Calculated properties

MgO3Zn2 in P1, neutral vacant Mg site (Va_Mg) (site 1 of 2), 24-site supercell, all Δμ = 0 relative to the elemental phases by MACE-MPA-0 (machine-learned potential) -> defect formation enthalpy ΔHf 7.25 eV